Simulation summary

DFT-r2SCAN predicts that Ni₄Al (space group I4/m) (remark: metallic, and in good metals electrons carry most of the heat) has a B/G ratio of 2.33, a longitudinal sound velocity v_L of 6.30 km s⁻¹, a transverse acoustic velocity of 3.29 km s⁻¹, an average sound velocity of 3.68 km s⁻¹, a Debye temperature of 494 K and a lower limit of lattice thermal conductivity of 1.5 W/mK.
DFT-r2SCAN predicts that Y₂ZrNi₉ (space group R-3m) (remark: metallic, and in good metals electrons carry most of the heat) has a B/G ratio of 2.39, a longitudinal sound velocity v_L of 5.47 km s⁻¹, a transverse acoustic velocity of 2.84 km s⁻¹, an average sound velocity of 3.18 km s⁻¹, a Debye temperature of 395 K and a lower limit of lattice thermal conductivity of 1.1 W/mK.
DFT-r2SCAN predicts that La2CoNiGe4 (space group Amm2) (remark: metallic, and in good metals electrons carry most of the heat) has a B/G ratio of 1.71, a longitudinal sound velocity v_L of 4.84 km s⁻¹, a transverse acoustic velocity of 2.77 km s⁻¹, an average sound velocity of 3.08 km s⁻¹, a Debye temperature of 342 K and a lower limit of lattice thermal conductivity of 0.80 W/mK.
DFT-r2SCAN predicts that CaGeO₃ (space group R-3) has a B/G ratio of 2.24, a longitudinal sound velocity v_L of 7.42 km s⁻¹, a transverse acoustic velocity of 3.92 km s⁻¹, an average sound velocity of 4.39 km s⁻¹, a Debye temperature of 577 K and a lower limit of lattice thermal conductivity of 1.7 W/mK. When CaGeO3 (perovskite, Pnma) is measured, the longitudinal speed of sound is 8.15 km/s and the transverse speed of sound is 4.59 km/s (isotropic aggregate).
DFT-r2SCAN gives La4CoRh (space group C2/m) (remark: metallic, and in good metals electrons carry most of the heat) a B/G ratio of 2.49, a longitudinal sound velocity v_L of 2.46 km s⁻¹, a transverse acoustic velocity of 1.26 km s⁻¹, an average sound velocity of 1.41 km s⁻¹, a Debye temperature of 134 K and a lower limit of lattice thermal conductivity of 0.28 W/mK.
DFT-r2SCAN predicts that Sr₃Ga₃Si₂ (space group Cmcm) (remark: metallic, and in good metals electrons carry most of the heat) has a B/G ratio of 1.36, a longitudinal sound velocity v_L of 4.72 km s⁻¹, a transverse acoustic velocity of 2.88 km s⁻¹, an average sound velocity of 3.18 km s⁻¹, a Debye temperature of 321 K and a lower limit of lattice thermal conductivity of 0.67 W/mK.
DFT-r2SCAN gives Ba₂PdAuIn₄ (space group Amm2) (remark: metallic, and in good metals electrons carry most of the heat) a B/G ratio of 2.30, a longitudinal sound velocity v_L of 3.05 km s⁻¹, a transverse acoustic velocity of 1.60 km s⁻¹, an average sound velocity of 1.79 km s⁻¹, a Debye temperature of 175 K and a lower limit of lattice thermal conductivity of 0.38 W/mK.
r²SCAN+rVV10 gives Ba2ZnSb (space group Amm2) (remark: metallic, and in good metals electrons carry most of the heat) a B/G ratio of 1.75, a longitudinal sound velocity v_L of 3.12 km s⁻¹, a transverse acoustic velocity of 1.78 km s⁻¹, an average sound velocity of 1.98 km s⁻¹, a Debye temperature of 177 K and a lower limit of lattice thermal conductivity of 0.34 W/mK.
DFT-r2SCAN predicts that Zr₄V₃Mn₅ (space group Amm2) (remark: metallic, and in good metals electrons carry most of the heat) has a B/G ratio of 1.33, a longitudinal sound velocity v_L of 4.78 km s⁻¹, a transverse acoustic velocity of 2.93 km s⁻¹, an average sound velocity of 3.23 km s⁻¹, a Debye temperature of 378 K and a lower limit of lattice thermal conductivity of 0.91 W/mK.
DFT-r2SCAN predicts that Ti₂MnNiRh₂Al₂ (space group P-4m2) (remark: metallic, and in good metals electrons carry most of the heat) has a B/G ratio of 2.00, a longitudinal sound velocity v_L of 6.73 km s⁻¹, a transverse acoustic velocity of 3.69 km s⁻¹, an average sound velocity of 4.11 km s⁻¹, a Debye temperature of 517 K and a lower limit of lattice thermal conductivity of 1.4 W/mK.
r²SCAN+U gives V₃(PO₄)₄ (space group P2₁/c) a B/G ratio of 1.43, a longitudinal sound velocity v_L of 5.78 km s⁻¹, a transverse acoustic velocity of 3.48 km s⁻¹, an average sound velocity of 3.85 km s⁻¹, a Debye temperature of 493 K and a lower limit of lattice thermal conductivity of 1.3 W/mK.
r²SCAN+rVV10 gives Sr8AuBi5 (space group I-4) a B/G ratio of 1.76, a longitudinal sound velocity v_L of 2.97 km s⁻¹, a transverse acoustic velocity of 1.69 km s⁻¹, an average sound velocity of 1.88 km s⁻¹, a Debye temperature of 169 K and a lower limit of lattice thermal conductivity of 0.32 W/mK.
r²SCAN+U gives double perovskite NiMnSc₂O₆ a B/G ratio of 2.12, a longitudinal sound velocity v_L of 8.06 km s⁻¹, a transverse acoustic velocity of 4.34 km s⁻¹, an average sound velocity of 4.84 km s⁻¹, a Debye temperature of 672 K and a lower limit of lattice thermal conductivity of 2.0 W/mK.
DFT-r2SCAN predicts that La₂MnPt₃Ga₄ (space group P-4m2) (remark: metallic, and in good metals electrons carry most of the heat) has a B/G ratio of 3.74, a longitudinal sound velocity v_L of 3.89 km s⁻¹, a transverse acoustic velocity of 1.73 km s⁻¹, an average sound velocity of 1.95 km s⁻¹, a Debye temperature of 215 K and a lower limit of lattice thermal conductivity of 0.56 W/mK.
DFT-r2SCAN predicts that Y₃Se₂S (space group P-3m1) (remark: metallic, and in good metals electrons carry most of the heat) has a B/G ratio of 2.25, a longitudinal sound velocity v_L of 5.06 km s⁻¹, a transverse acoustic velocity of 2.67 km s⁻¹, an average sound velocity of 2.99 km s⁻¹, a Debye temperature of 313 K and a lower limit of lattice thermal conductivity of 0.72 W/mK.
DFT-r2SCAN predicts that Y₂Cu (space group Pnma) (remark: metallic, and in good metals electrons carry most of the heat) has a B/G ratio of 2.56, a longitudinal sound velocity v_L of 3.99 km s⁻¹, a transverse acoustic velocity of 2.02 km s⁻¹, an average sound velocity of 2.27 km s⁻¹, a Debye temperature of 231 K and a lower limit of lattice thermal conductivity of 0.53 W/mK.
DFT-r2SCAN gives CrRuZn (space group I4mm) (remark: metallic, and in good metals electrons carry most of the heat) a B/G ratio of 1.96, a longitudinal sound velocity v_L of 5.63 km s⁻¹, a transverse acoustic velocity of 3.10 km s⁻¹, an average sound velocity of 3.46 km s⁻¹, a Debye temperature of 433 K and a lower limit of lattice thermal conductivity of 1.2 W/mK.
DFT-r2SCAN predicts that Sr2InIrO6 (space group C2/m) has a B/G ratio of 2.94, a longitudinal sound velocity v_L of 5.61 km s⁻¹, a transverse acoustic velocity of 2.72 km s⁻¹, an average sound velocity of 3.05 km s⁻¹, a Debye temperature of 385 K and a lower limit of lattice thermal conductivity of 1.1 W/mK.
r²SCAN+rVV10 gives ThBi₂ (space group P4/nmm) (remark: metallic, and in good metals electrons carry most of the heat) a B/G ratio of 2.25, a longitudinal sound velocity v_L of 3.18 km s⁻¹, a transverse acoustic velocity of 1.68 km s⁻¹, an average sound velocity of 1.88 km s⁻¹, a Debye temperature of 177 K and a lower limit of lattice thermal conductivity of 0.36 W/mK.
DFT-r2SCAN predicts that Ta₆Mo₂Rh (space group C2/m) (remark: metallic, and in good metals electrons carry most of the heat) has a B/G ratio of 2.15, a longitudinal sound velocity v_L of 5.02 km s⁻¹, a transverse acoustic velocity of 2.69 km s⁻¹, an average sound velocity of 3.01 km s⁻¹, a Debye temperature of 349 K and a lower limit of lattice thermal conductivity of 0.88 W/mK.
r²SCAN+rVV10 gives In₃Te (space group P4/mmm) (remark: metallic, and in good metals electrons carry most of the heat) a B/G ratio of 2.68, a longitudinal sound velocity v_L of 2.72 km s⁻¹, a transverse acoustic velocity of 1.36 km s⁻¹, an average sound velocity of 1.52 km s⁻¹, a Debye temperature of 149 K and a lower limit of lattice thermal conductivity of 0.33 W/mK.
DFT-r2SCAN predicts that Mg5AgGa2 (space group Pbam) (remark: metallic, and in good metals electrons carry most of the heat) has a B/G ratio of 2.78, a longitudinal sound velocity v_L of 4.42 km s⁻¹, a transverse acoustic velocity of 2.18 km s⁻¹, an average sound velocity of 2.45 km s⁻¹, a Debye temperature of 272 K and a lower limit of lattice thermal conductivity of 0.68 W/mK.
DFT-r2SCAN predicts that LaZrSbO6 (space group P312) has a B/G ratio of 2.47, a longitudinal sound velocity v_L of 6.09 km s⁻¹, a transverse acoustic velocity of 3.12 km s⁻¹, an average sound velocity of 3.50 km s⁻¹, a Debye temperature of 426 K and a lower limit of lattice thermal conductivity of 1.2 W/mK.
r²SCAN+U predicts that VBO₃ (space group P2₁/m) has a B/G ratio of 2.31, a longitudinal sound velocity v_L of 8.46 km s⁻¹, a transverse acoustic velocity of 4.43 km s⁻¹, an average sound velocity of 4.96 km s⁻¹, a Debye temperature of 697 K and a lower limit of lattice thermal conductivity of 2.2 W/mK.
DFT-r2SCAN gives SmTl (space group P4/mmm) (remark: metallic, and in good metals electrons carry most of the heat) a B/G ratio of 3.35, a longitudinal sound velocity v_L of 2.82 km s⁻¹, a transverse acoustic velocity of 1.30 km s⁻¹, an average sound velocity of 1.47 km s⁻¹, a Debye temperature of 144 K and a lower limit of lattice thermal conductivity of 0.33 W/mK.
DFT-r2SCAN predicts that MgZr₃Ru₂ (space group P4/mmm) (remark: metallic, and in good metals electrons carry most of the heat) has a B/G ratio of 1.94, a longitudinal sound velocity v_L of 5.34 km s⁻¹, a transverse acoustic velocity of 2.95 km s⁻¹, an average sound velocity of 3.29 km s⁻¹, a Debye temperature of 369 K and a lower limit of lattice thermal conductivity of 0.89 W/mK.
DFT-r2SCAN predicts that CsOsC3O3Cl3 (space group P21/c) has a B/G ratio of 2.09, a longitudinal sound velocity v_L of 1.92 km s⁻¹, a transverse acoustic velocity of 1.04 km s⁻¹, an average sound velocity of 1.16 km s⁻¹, a Debye temperature of 120 K and a lower limit of lattice thermal conductivity of 0.27 W/mK.
DFT-r2SCAN gives Sr₁₀(PO₄)₆S (space group P-3) a B/G ratio of 1.90, a longitudinal sound velocity v_L of 5.71 km s⁻¹, a transverse acoustic velocity of 3.18 km s⁻¹, an average sound velocity of 3.54 km s⁻¹, a Debye temperature of 430 K and a lower limit of lattice thermal conductivity of 1.1 W/mK.
DFT-r2SCAN predicts that La2CF (space group R-3m) (remark: metallic, and in good metals electrons carry most of the heat) has a B/G ratio of 1.87, a longitudinal sound velocity v_L of 4.59 km s⁻¹, a transverse acoustic velocity of 2.57 km s⁻¹, an average sound velocity of 2.86 km s⁻¹, a Debye temperature of 316 K and a lower limit of lattice thermal conductivity of 0.74 W/mK.
r²SCAN+rVV10 predicts that SrCaTe4 (space group P4/nbm) has a B/G ratio of 1.64, a longitudinal sound velocity v_L of 3.62 km s⁻¹, a transverse acoustic velocity of 2.10 km s⁻¹, an average sound velocity of 2.33 km s⁻¹, a Debye temperature of 217 K and a lower limit of lattice thermal conductivity of 0.43 W/mK.
DFT-r2SCAN predicts that MoO3 (space group P-1) has a B/G ratio of 1.04, a longitudinal sound velocity v_L of 4.25 km s⁻¹, a transverse acoustic velocity of 2.75 km s⁻¹, an average sound velocity of 3.02 km s⁻¹, a Debye temperature of 379 K and a lower limit of lattice thermal conductivity of 0.96 W/mK. When MoO3 (Pnma) is measured, the Debye temperature is 340 K (calorimetric, specific heat).
DFT-r2SCAN gives MnNi₉Si₂ (space group P4/mmm) (remark: metallic, and in good metals electrons carry most of the heat) a B/G ratio of 2.08, a longitudinal sound velocity v_L of 6.56 km s⁻¹, a transverse acoustic velocity of 3.55 km s⁻¹, an average sound velocity of 3.96 km s⁻¹, a Debye temperature of 536 K and a lower limit of lattice thermal conductivity of 1.6 W/mK.